First-principles data

At the r²SCAN level, an O atom (bonded to 1 Ga and 3 Zn; 3.69 Å from the defect) at interstitial H (charge -1; as H on metal; nearest metals Ga at 1.5 Å, Ga at 2.8 Å, Zn at 3.0 Å, Ga at 3.1 Å and Zn at 3.7 Å) in a-InGaZnO4 at a low density of 5.24 g/cm³ (remark: such values missed their lab check; a learned potential made the glass; usually not the lowest form at this charge) shows a quadrupole coupling C_Q of ¹⁷O of 2.44 MHz and a field-gradient asymmetry η of 0.61.